monoclinic ZrO2 (space group P21/c), C on O's site, charge +3, spin 1/2, on the O site with 3 Zr at a mean 2.09 Å, about C1 symmetry, nucleus: Zr with 7 O at 2.09 to 2.23 Å, 2.92 Å from the atom with the most spin by PBEsol on HSE06 geometries (remark: the isotropic part is numerically unsure by about 3 MHz; the isotropic part lacks core polarization) → a_iso(⁹¹Zr) -8.11 MHz